DFT results

With DFT-PBE, we obtain for alpha-MnTe (P63/mmc) (-4.5% uniaxial strain along [0001]) a mean ε_trans of 1.407 %.